DFT results

monoclinic HfO2 in P21/c, no. 14, substitutional La impurity at the Hf site complexed with a substitutional Zr impurity at the Hf site, q = 0, S = 1/2, approximately C1 symmetry by PBEsol on HSE06 geometries => total spin-up minus spin-down population of the Hf atoms -0.01 electrons, total spin-up minus spin-down population of the La atoms 0.03 electrons, total spin-up minus spin-down population of the O atoms 0.99 electrons, total spin-up minus spin-down population of the Zr atoms 0.00 electrons